Computed values

| formula | space group | system | method | result |
|---|---|---|---|---|
| Al4 As1 P1 Sb2 | Cm | -1.5% [001] uniaxial strain | MACE-MPA-0 (machine-learned potential) | V/N 25.3 Å³/atom |
| La2Ru2GaSi | P4mm | - | HSE06 | density of states within about 0.2 eV of the Fermi energy 0.688 states/eV per atom |